DFT results

gaseous Sc(tBu)Cl2⁻, doublet, anion of: (tert-butyl)dichloroscandium | ωB97X-D3(BJ) | Hirshfeld charge of the scandium atom 0.24 e | sum of Hirshfeld atomic charges over the CMe₃ group -0.43 e | net charge on each Cl atom from Hirshfeld population analysis -0.40 e | Hirshfeld spin on Sc 0.91 | tert-butyl ligand spin population (Hirshfeld) 0.05 | per-atom Cl Hirshfeld spin population 0.02